First-principles data

r²SCAN predicts that an O atom (bonded to 3 In; 2.76 Å from the defect) at an O vacancy holding one H (charge -1; as H on metal; the missing O was bonded to 2 In and 2 Zn; nearest metals Zn at 1.8 Å, In at 2.1 Å, Zn at 2.1 Å, In at 2.4 Å and Ga at 3.3 Å) in amorphous InGaZnO4 generated with a cooling rate of 270 K/ps (remark: such values missed their lab check; a learned potential made the glass; it may ionize in a larger cell; metals trap two of the electrons, and in HSE06 such forms are almost never as stable as charge +1) has a quadrupole coupling C_Q of ¹⁷O of 6.15 MHz and a field-gradient asymmetry η of 0.54.
r²SCAN gives an O atom (bonded to 3 Ga at 1.87 to 1.94 Å) in amorphous Ga-Zn mixed oxide with a molar Ga-to-Zn ratio of 1:2 (defect-free quenched configuration #1) (remark: such values missed their lab check; a learned potential made the glass) a quadrupole coupling C_Q of ¹⁷O of 4.32 MHz and a field-gradient asymmetry η of 0.33.